Computed values

Mg2FeF6 [P4_2/mnm, tetragonal] was studied in r2SCAN+U, where its electrons per atom (filled shells, Fe 3d) equals 6.1, its band centre from the valence band top (filled shells, Fe 3d) equals -3.23 eV, its electrons per atom (filled shells, F 2p) equals 5.8 and its band centre from the valence band top (filled shells, F 2p) equals -5.26 eV.
Within DFT (r2SCAN), La3Si6N11 [P4bm, tetragonal] is found to have an electrons per atom (filled shells, La 5d) of 1.3, a band centre from the valence band top (filled shells, La 5d) of -2.59 eV, an electrons per atom (filled shells, La 4f) of 0.2, a band centre from the valence band top (filled shells, La 4f) of -1.83 eV, an electrons per atom (filled shells, Si 3p) of 1.1 and a band centre from the valence band top (filled shells, Si 3p) of -4.85 eV.